At the HSE06@PBE level, a sheet of HfSSe shows a computed direct gap E_g,dir of 2.592 eV.

At the GLLB-SC level, GeO8SiSn2 (space group Immm) shows a computed direct gap E_g,dir of 3.539 eV.

According to HSE06+D3(BJ)-ATM, SnZr2O6 (tin zirconium oxide) (space group C2) has a computed direct gap E_g,dir of 5.456 eV.

According to SCAN, Li8SnO6 (lithium tin oxide) (space group R-3) (at p = 9 GPa) has a computed direct gap E_g,dir of 5.340 eV.

At the PBEsol level, cubic HfO7V2 (space group Pa-3) (biaxially strained by +1.6% in the (111) plane) shows a computed direct gap E_g,dir of 2.571 eV.

According to HSEsol, S2Si (space group P6222) has a computed direct gap E_g,dir of 3.135 eV.

At the B3PW91 level, zinc blende SeZn (-1% uniaxial strain parallel to [111]) shows a computed direct gap E_g,dir of 2.510 eV. Experiment gives unstrained SeZn (cubic, F-43m) a band gap of 2.67 eV (300 K).

At the PBE level, Pb3SnTi2O9 (lead tin titanium oxide) (space group P4/mmm) shows a computed direct gap E_g,dir of 1.799 eV.